Computed values

formula & space group & functional & result & measured \\
\hline
lithium fluoride (LiF) & No. 194 & r²SCAN & mass per unit volume 2.70 g/cm^3; atomization energy per atom 4.35 eV/atom & LiF (Fm-3m): density = 2.6 g/cm³ (single crystal, 293 K); LiF (NaCl structure, Fm-3m): cohesive energy = 4.39 eV per atom \\
LiReO4 & P2/c & r²SCAN+rVV10 & net spin moment 0.0 μB/atom & - \\